1. RuAl2 (I4/mmm, tetragonal), (001) slab, slab thickness = 12.6 Å: PBEsol work function 3.03 eV
2. SbSeCl (P21/m, monoclinic), free-standing 2D crystal, 1L: HSE06+D3(BJ) ionization potential 6.56 eV
3. D022 VAl3, arsenic substituting for vanadium (As_V), 1 in every 9 substituted: vdW-DF-cx D(E) averaged from about 0.4 eV below to about 0.4 eV above EF 0.366 states/eV per atom
4. Pd2Au5Hg2 (C2/m, monoclinic): PET-OMAD-S (machine-learned potential) ΔHf -0.07 eV/atom
5. TaIr5 (Cmmm, orthorhombic), (100) slab, slab thickness = 3.9 Å: HSE06 (remark: doubtful: it includes the strain energy of another functional's geometry) surface energy γ 3.46 J/m2
6. Fe3PtNi4 (Pmmm, orthorhombic), neutral platinum vacancy (V_Pt), pure-element reservoirs, 32-atom supercell: r²SCAN E_form 1.72 eV
7. ZrZn3 (Pm-3m), neutral Zn vacancy, 32-atom cell: PBEsol D(E) averaged from about 0.4 eV below to about 0.4 eV above EF 0.608 states/eV per atom
8. CrRh8 (I4/mmm): MACE-MPA-0 (machine-learned potential) C44 177.8 GPa, ν_VRH 0.279, longitudinal wave speed cL in a polycrystal 6.394 km s⁻¹, vt (polycrystal) 3.542 km s⁻¹, θD from elastic constants 487.5 K
9. Na2NiSe2 (Cmc21, orthorhombic): TASK mh* (harmonic average over directions) 2.426 m_e
10. Mg2HgZnS4 (I-42m): OFR2 computed Eg^dir 1.822 eV
11. TaTe4 (C2/c, monoclinic), magnesium substituting for tantalum (Mg_Ta), 1 in every 6 substituted: HSE06 (remark: doubtful: it includes the strain energy of another functional's geometry) ΔE_sub 0.29 eV
12. Ca2CdAsSb (Cmc21, orthorhombic): r²SCAN cell volume per atom 28.1 Å³/atom
13. YSc4CuS8 (R3m), neutral S vacancy (next to 4 Sc), 28-atom cell, from the pure elements: HSE06 (remark: doubtful: it includes the strain energy of another functional's geometry) E_form 4.81 eV
14. Ta2NbW5 (I4/mmm, tetragonal), (100) slab, slab thickness = 9.0 Å: HSE06 work function 4.82 eV
15. Hf2Te3 (R-3), (11-20) surface, 10.3 Å film: r²SCAN work function 4.54 eV
16. K2SrCd2O4 (C2/m), (010) surface, 7.4 Å film: PBEsol computed Eg^dir 1.615 eV
17. barytocalcite BaCaC2O6, silicon substituting for carbon (Si_C) (site 2 of 2), 1 in every 8 substituted: HSE06 unit cell dimension a 6.645 Å, cell parameter along the b axis 5.384 Å, lattice parameter c 7.846 Å, lattice volume change on a per-atom basis 0.108 %
18. MgNbCo2 (P4/mmm), (110) surface, 6.4 Å film: PBEsol D(E) averaged from about 0.2 eV below to about 0.2 eV above EF 0.741 states/eV per atom, largest atomic spin magnetic moment 0.000 μB
19. MgSn3Zn2O6 (Pmm2, orthorhombic), neutral tin interstitial (Sn_i), 24-site supercell: HSE06+D3 computed largest Eg near the Fermi energy 0.551 eV, computed energy gap between occupied and unoccupied states 0.551 eV
20. NbFeGe (Pnma, orthorhombic), (010) slab, slab thickness = 7.6 Å: HSE03 D(E) averaged from about 0.2 eV below to about 0.2 eV above EF 0.393 states/eV per atom, spin polarization around the Fermi energy -15.14 %, largest atomic spin magnetic moment 3.220 μB
21. ordered GaSe0.375S0.625 (P1, triclinic), neutral gallium vacancy (V_Ga) (site 3 of 8), 32-site supercell: HSE06+D3(BJ) computed largest Eg near the Fermi energy 1.799 eV, computed energy gap between occupied and unoccupied states 0.000 eV
22. B2 CaPd, (110) slab, slab thickness = 7.4 Å: r²SCAN work function 3.20 eV
23. NbAl2Co (Fmmm, orthorhombic): PBEsol cell volume per atom 14.3 Å³/atom
24. ZrMo3C2N2 (C2/m, monoclinic): PET-OMat-S (machine-learned potential) (remark: without LO-TO splitting) highest phonon wavenumber at q = 0 (without LO–TO splitting) 641 1/cm